Computed values

When the band of the Si-O stretch of OH bonded to Si (the lower in wavenumber of 2 such; one mode per cell) at the reacting site before the step O-Hf(C5H5)(NMe2)2* → O-HfH(C5H5)(NMe2)* + MeN=CH2 (earlier: HfCp(NMe2)3 binds at O-H and loses NMe2 as HNMe2) on (101) surface of α-cristobalite SiO2 with 4.9 Q³ silanols/nm² (cell area 1.6 nm²) is calculated with DFT-PBEsol, the average interatomic distance in the bonds that stretch is 1.642 Å.